DFT results

Compound, Space group, Method, Result
Al8SiO14(110), Pmc2_1, DFT (r2SCAN), specific surface energy 1.97 J/m2
Ni8Si, I4/mmm, DFT (r2SCAN), fraction of the positive contribution to thermal expansion canceled by modes with negative Grüneisen parameters at 300 K (r2SCAN) 0.00 %; mean linear thermal expansion coefficient at 300 K within the full quasi-harmonic approximation (r2SCAN) 11.9 ppm/°C
Au4InSb3, Cmmm, r²SCAN+rVV10, volumetric mass density 11.62 g/cm^3; formation energy with respect to competing phases 52 meV per atom; cohesive energy per atom 3.34 eV per atom; DOS at E_F 0.41 per eV per atom
PbIn2O5, Cmcm, DFT (r2SCAN), volumetric mass density 7.17 g/cm^3; formation energy with respect to competing phases 43 meV per atom; cohesive energy per atom 4.18 eV per atom
Sr5Nb4O15, P-3c1, DFT (r2SCAN), magnetic moment per atom 0.00 μ_B/atom
Sc2SnO5, Cmc21, hybrid DFT (HSE06), calculated minimum direct energy gap 5.16 eV
Mg3Ga2Se6, C2, hybrid DFT (HSE06), formation enthalpy -1.08 eV per atom
Pd6Si(101), Cmcm, DFT (r2SCAN), electron work function 4.79 eV